DFT results

PbSe2 (I4/mcm), Mn-for-Pb substitution, 1 in 8
functional: SevenNet-0 (machine-learned potential)
energy of substitution: 0.80 eV

HfTiPd (Pnma)
functional: DFT-HSE06
calculated E_gap: 0.00 eV

Ca3Au4Ge2 (C2/m)
functional: rMS-RPBEl
electronic density of states near the Fermi level (within about 0.4 eV): 0.421 states/eV per atom

BaPbTaNbO6 (I4/mmm)
functional: DFT (LDA)
remark: doubtful: it includes the strain energy of another functional's geometry
E_form: -2.94 eV atom⁻¹

Hf3Si (I4/mmm), neutral Hf vacancy (site 2 of 2), 36-atom cell
functional: DFT-r2SCAN
average outward breathing displacement of the defect's nearest neighbours: -0.083 Å
maximum host-atom displacement: 0.281 Å

GaAl3N3P (Cm), neutral O interstitial, 32-atom cell, from the pure elements
functional: MACE-MPA-0+D3(BJ) (machine-learned potential)
defect formation energy: -1.68 eV

Ga2SeS, neutral Se-on-Ga antisite defect (next to 1 Ga, 1 S and 2 Se) in a sheet, 32-atom cell
functional: PBEsol+D3
remark: doubtful
conduction band minimum below the vacuum level: 5.01 eV

Sc5Rh6Ga (Immm), neutral Sc vacancy (site 3 of 3), 24-atom cell, from the pure elements
functional: DFT-r2SCAN
defect formation energy: 3.56 eV

Hf2PtS3Se3, neutral S vacancy (site 1 of 3) in a sheet, 27-atom cell
functional: TM
conduction band minimum below the vacuum level: 5.35 eV

Cd5S3SeTe (Imm2)
functional: mBEEF
effective mass of electrons: 0.14 m₀

Ru3Rh (Imm2), (100) surface, 5.4 Å film
functional: DFT-HSE06
remark: doubtful: it includes the strain energy of another functional's geometry
surface energy σ: 3.43 J m-2

HfB12 (Fm-3m), (001) surface, 7.3 Å film
functional: DFT-PBEsol
WF: 5.44 eV

UHg2(10-10) slab (P6/mmm), 17.6 Å film
functional: DFT-HSE06
remark: doubtful: it includes the strain energy of another functional's geometry
surface energy σ: 0.92 J m-2

Ge5Si3C2 (Imm2)
functional: DFT-HSE06
electronic density of states near the Fermi level (within about 0.2 eV): 0.054 states/eV per atom

Sr2Cu (I4/mcm)
functional: DFT (LDA)
electronic density of states near the Fermi level (within about 0.4 eV): 0.811 states/eV per atom

ZrTa2Nb3(1 1 0) slab (P4/mmm), 7.0 Å film
functional: DFT-r2SCAN
surface energy σ: 2.13 J m-2

Ni3O4 (I4_1/amd), N-for-O substitution, 1 in 16
functional: DFT-PBEsol
remark: doubtful
lattice constant a: 5.669 Å
cell parameter along the c axis: 8.018 Å
mean dopant-site bond length (CN = 4): 1.860 Å
relative change in volume per atom: -0.412 %

Li9MgCo2O3 (P-3m1)
functional: vdW-DF2
net spin moment: 0.20 μB per atom

Na3MoCl6 (P-31c), neutral Cl vacancy, 40-atom cell, from the pure elements
functional: DFT-r2SCAN
defect formation energy: 3.62 eV

MoP(1 1 0) slab (I4_1md), 5.6 Å film
functional: DFT-r2SCAN
surface energy σ: 2.13 J m-2

Nb3Si2 (P4/mbm), Au-for-Si substitution, 1 in 12
functional: DFT-PBEsol
electronic density of states near the Fermi level (within about 0.4 eV): 0.525 states/eV per atom

Y2CBr2 (R-3m), Ge-for-C substitution, 1 in 7
functional: r2SCAN+D3(BJ)
energy of substitution: 0.18 eV

Cu5Si (Cm), Al-for-Si substitution, 1 in 6
functional: DFT-r2SCAN
energy of substitution: -0.61 eV

U2PN2 (P-3m1)
functional: optPBE-vdW
net spin moment: 0.28 μB per atom